crystal	symmetry	system	functional	result
InBiO4	Cmmm	(100) surface, 10.2 Å film	LDA	E_vac − EF 7.47 eV
orthorhombic Au2Mg5Ba	Immm, #71	substitutional Ca impurity at the Mg site (2-fold site), 1 in 20	optPBE-vdW	energy of substitution 0.04 eV
tetragonal HgSb2(110) surface	I41/amd, #141	6.2 Å film	r²SCAN+SOC	E_vac − EF 4.47 eV
tetragonal Cr5MgS8	I-4m2, #119	neutral native Mg interstitial, 28-atom cell	LDA	electronic density of states near the Fermi level (within about 0.4 eV) 0.257 states/eV per atom; degree of spin polarisation around EF 54.18 %; net spin magnetization integrated over the cell 33.79 μ_B; maximum site-projected spin moment 3.982 μ_B